Crystal & Space group & System & Method & Remark & Result \\
\hline
Ruddlesden-Popper Ba2TiO4 & - & stress-free, space group I4/mmm, the ideal Ruddlesden-Popper cell's axes a ≤ b & DFT-LDA & this method missed its lab check; functionals give different space groups & a-axis lattice constant 3.944 Å; b-axis lattice constant 3.944 Å; cell length c 13.094 Å; volume per f.u. 101.82 Å3 \\
Si–Si bond oxidation by HO$_2$⁻ in water at a SiH(OH)-Si edge site of the H-capped Si10 cage cluster modeling Si(100) & - & 3 additional explicit water molecules, 1 M etchant, stepwise oxidation & ωB97M-V/SMD//B3LYP-D4 & this method missed its lab check; the change with temperature is unreliable & ΔG‡ at 80 °C (maximum rise in G from the reactants or any prior minimum) 39.3 kJ mol⁻¹; lg(k/s⁻¹) per bond from Eyring theory at 80 °C and c(etchant) = 1 mol/L 7.1 \\
O_i in a-In-Ga-O (In:Ga = 1:5) & - & peroxide dumbbell when relaxed at charge 0, O–Ga 2.00/2.02 Å at one end, O–Ga 1.86 Å and O–In 2.52 Å at the other & HSE06 hybrid DFT & a learned potential made the glass; not checked against measurements, and a related check on crystals missed; the RPA puts such levels lower in energy; one site in one model & (0/2-) charge transition level below the CBM 1.22 eV \\
melt-quenched amorphous InGaZnO$_4$ (quench rate 270 K/ps) & - & Zn atom (bonded to 4 O; 2.56 Å from the defect) at interstitial H (charge -1; as a hydroxyl; nearest metals Zn at 2.6 Å, Zn at 2.7 Å, Zn at 2.8 Å, In at 2.9 Å and In at 3.3 Å) & HSE06 on r²SCAN geometries & such values missed their lab check; a learned potential made the glass; metals trap two of the electrons, and in HSE06 such forms are almost never as stable as charge +1; includes a lasting rearrangement of the glass & ⁶⁷Zn NMR quadrupolar coupling parameter C_Q 33.5 MHz \\
product complex of the gas-phase protolysis IrF6 + HN(CH3)2 → Ir(N(CH3)2)F5 + HF & - & spin multiplicity 4 & PW6B95-D3(BJ)//ωB97X-D3(BJ) & not checked against measurements; strong spin-orbit coupling is left out & enthalpy relative to the separated reactants at 298 K -191.8 kJ mol⁻¹ \\
formation of Ge(OH)(SiH$_3$)(OSiH$_3$)$_2$ and SiH$_4$ from H$_2$O and Ge(SiH$_3$)$_2$(OSiH$_3$)$_2$ in aqueous solution & - & undissociated solutes at 1 mol L⁻¹ in pure water, no explicit solvent molecules & r²SCAN-D4/SMD//B3LYP-D4 & checked against only a few measurements & ΔG$_{rxn}$ at 25 °C -39.8 kJ mol⁻¹ \\
conversion of the ring species cyclo[CH$_2$CH$_2$CH$_2$CH$_2$CH$_2$CH]* to cyclo[CH$_2$CH$_2$CH$_2$CH$_2$CHCH]* with release of H* onto Mo(111) & - & - & harmonic transition-state theory on RPBE//rev-vdW-DF2 & - & log10(k$_f$/s⁻¹) at 200 °C 9.0; log10(k$_f$/s⁻¹) at 300 °C 9.8; log10(k$_f$/s⁻¹) at 400 °C 10.3; 300 °C reverse rate constant per site at unit coverages, log10(k/s⁻¹) 8.1 \\
freestanding ZrO$_2$ membrane with (010) faces and 6 cation layers, derived from the monoclinic P21/c polymorph & - & 2 NH$_3$ adsorbed on each surface per 27 Å² cell & one-shot HSE06 on r²SCAN+rVV10 orbitals and geometries & not checked against measurements & specific surface energy (mean of both faces, relative to the crystal and free NH3 at 0 K) 0.76 J m-2; energy with respect to the bulk monoclinic (P21/c) phase and isolated NH$_3$ at 0 K 213.1 meV per cation; energy of adsorption on the initially bare film, per NH$_3$ (negative when energetically favoured) -0.444 eV \\
pristine (0001) face of the α polymorph of Al$_2$O$_3$ & - & ordered monolayer of the thiol C6H6S (R-SH → RS* + H*, R = phenyl, H* on a surface anion), coverage 3.41 molecules nm⁻², 2 per surface cell & BEEF-vdW on rev-vdW-DF2 geometries & not checked against measurements & per-molecule reaction energy ΔE$_r$ (from the uncoated surface and gaseous reactant, ΔE$_r$ < 0 favorable) -1.56 eV \\
the reactant complex of the gas-phase oxidative addition RhCl(CO)2 + CH3OH → RhH(CH3O)Cl(CO)2 & - & singlet & PW6B95-D3(BJ)//ωB97X-D3(BJ) & not checked against measurements & enthalpy relative to the separated reactants at 298 K -110.7 kJ mol⁻¹ \\
clean Si(001)-2×1 whose outermost atomic layer is Ge & - & reaction SiH3CH3(g) → SiH2CH3* + H* (dissociative adsorption) at the two atoms of one dimer (bare Ge and bare Ge), surface cell area 2.36 nm² & r²SCAN+rVV10 & - & zero-point correction to E$_a$ from the adsorbed state -0.04 eV; zero-point correction to E$_{TS}$, with the separated reactants as the zero of energy -0.02 eV; ZPE contribution to the adsorption energy of the precursor state before reaction 0.02 eV; zero-point correction to ΔE$_{rxn}$, from the separated reactants to the product 0.03 eV \\
organosilicate glass (SiCOH) with one methyl group to three Si (modelled as Si30C10O55H30) & - & reaction Si-CH3 + NH3 → Si-NH2 + CH4 of one molecule with one Si-CH3 bond, at one 1.84 Å bond picked for a low transition state, with the attacked Si bonded to 3 O and 1 C, and the leaving C to 3 H and 1 Si at angles of 107°, 113° and 114° to the bond, in the product & r²SCAN+rVV10 & the glass is a bond-switching model & net charge on the attacked Si by Bader partitioning 3.23 e; partial charge (Bader) on the molecule's N -1.64 e \\
amorphous ternary oxide containing indium and zinc in a mole ratio of 1 to 3 & - & Zn atom (bonded to 4 O; 3.21 Å from the defect) at interstitial H (charge -1; as H on metal; nearest metals Zn at 1.6 Å, Zn at 1.9 Å, In at 2.9 Å, Zn at 3.0 Å and Zn at 3.0 Å) & r2SCAN meta-GGA & such values missed their lab check; a learned potential made the glass; usually not the lowest form at this charge & ⁶⁷Zn NMR quadrupolar coupling parameter C_Q 20.2 MHz; EFG tensor asymmetry 0.33 \\
wurtzite GaN with Sr on 4.17% of the cation sites and Hf on 4.17% of the cation sites & - & stress-free, one quasi-random Ga44Sr2Hf2N48 cell & r2SCAN meta-GGA & the same calculation in r2SCAN+rVV10 missed its lab check & electronic dielectric constant in the basal plane 5.56; optical dielectric constant along the c-axis 5.74 \\
Hf5NiSn3 & P63/mcm & r2SCAN structure & HSE06 hybrid DFT & - & product of bulk resistivity and electron mean free path for current along a, with constant mean free path 25.6 ×10⁻¹⁶ Ω m²; (ρ₀λ)_c, constant mean free path 11.5 ×10⁻¹⁶ Ω m²; ρλ (constant λ, from direction-averaged σ) 18.2 ×10⁻¹⁶ Ω m² \\
La3Pd4Si4 & Immm & r2SCAN structure, axes a < b < c & DFT (PBEsol) & - & ballistic conductance per unit area across the (111) plane 0.498 ×10¹⁵ S/m² \\
tetragonal BaTiO$_3$ & P4mm & chlorine interstitial & r2SCAN meta-GGA & the perfect host is probably unstable at 0 K; the guest may have taken a host atom's site & Bader charge of the Cl atom in charge state +1 -0.69 e; Bader charge of the Cl atom in charge state -1 -0.71 e \\
amorphous indium gallium zinc oxide with an atomic ratio of In:Ga:Zn = 1:4:1 & - & O atom (bonded to 1 In and 2 Ga; 3.90 Å from the defect) at an O vacancy (charge 0; the missing O was bonded to 1 In and 2 Ga; nearest metals Ga at 1.6 Å, Ga at 1.7 Å, In at 2.0 Å, Ga at 3.0 Å and Ga at 3.3 Å) & HSE06 on r²SCAN geometries & such values missed their lab check; a learned potential made the glass; the sign means little, as η is near 1 & C_Q(¹⁷O) -2.36 MHz \\
superlattice of alternating (111) layers of perovskite SrTiO$_3$ and SrZrO$_3$ & - & 2 and 2 cation planes in turn, stress-free, space group Pc, pseudocubic axes a ≤ b ≤ c & PBEsol on r²SCAN+rVV10 geometries & not checked against measurements & mean Born effective charge Z*$_{aa}$ of Zr 6.37 e; average Born dynamical charge of Zr along b 6.38 e; mean cc component of the Born effective charge tensor of Zr 6.38 e; mean Born effective charge Z*$_{aa}$ of O -3.00 e; average Born dynamical charge of O along b -3.02 e; mean cc component of the Born effective charge tensor of O -3.02 e \\
V$_3$Ga$_2$N & P4$_1$32 & r2SCAN-relaxed structure & HSE06 hybrid DFT & a lower, magnetic state may exist & v$_F$ (Fermi-surface average) 2.16 ×10⁵ m/s \\
Ni on Mo's site in free-standing monolayer 2H-MoTe2 & - & - & rev-vdW-DF2 & such values missed their lab check & (2+/1+) charge transition level above the VBM -0.44 eV; (2+/1+) charge transition level below the CBM 1.54 eV; defect level ε(+2/+1) with respect to the vacuum level -5.52 eV; (1+/0) charge transition level above the VBM 0.10 eV; donor ionization energy (1+/0) 1.01 eV; defect level ε(+1/0) with respect to the vacuum level -4.98 eV \\
AlN & P6$_3$mc & ordered alloy with Zn on 1 of 8 Al sites, wurtzite-type, uncharged Al$_7$ZnN$_8$ cell in space group P3m1, [0001] tensile loading with all other stresses relaxed to zero & r2SCAN meta-GGA & - & magnetic moment per 16-atom cell at 12.5% tensile strain 1 μB; magnetic moment per 16-atom cell at 15% tensile strain 1 μB; magnetic moment per 16-atom cell at 15.6% tensile strain 1 μB; magnetic moment per 16-atom cell at 15.9% tensile strain 1 μB \\
CH$_2$NH* dissociation to CH$_2$N* + H* on the CoAl(110) surface exposing both Al and Co & - & - & harmonic transition-state theory on optB88-vdW//rev-vdW-DF2 & the same calculation in rev-vdW-DF2 missed its lab check on barriers & log10(k$_f$/s⁻¹) at 200 °C 7.9; log10(k$_f$/s⁻¹) at 300 °C 8.9; log10(k$_f$/s⁻¹) at 400 °C 9.6; 300 °C reverse rate constant per site at unit coverages, log10(k/s⁻¹) 1.9; common logarithm of the reaction probability per molecule striking the surface from the gas at 300 °C 0.0 \\
the gas-phase reaction MgPh2 → MgPh + Ph & - & - & a collision-limit estimate on PBE0-D3(BJ) & not checked against measurements & log10 of an upper bound on the high-pressure rate constant in s⁻¹ at 200 °C -12.5; log10 of an upper bound on the high-pressure rate constant in s⁻¹ at 300 °C -7.0; log10 of an upper bound on the high-pressure rate constant in s⁻¹ at 400 °C -3.1 \\